HSE06 on r2SCAN geometries predicts that an O atom (bonded to 3 Ga; 1.75 Å from the defect) at interstitial H (charge -1; as a hydroxyl; nearest metals Ga at 2.2 Å, Ga at 2.3 Å, Ga at 2.3 Å, Ga at 2.6 Å and Ga at 2.7 Å) in indium gallium oxide (amorphous, 1 In per 5 Ga) (remark: such values missed their lab check; a learned potential made the glass; metals trap two of the electrons, and in HSE06 such forms are almost never as stable as charge +1; includes a lasting rearrangement of the glass) has a C_Q (e²qQ/h) of ¹⁷O of 4.58 MHz.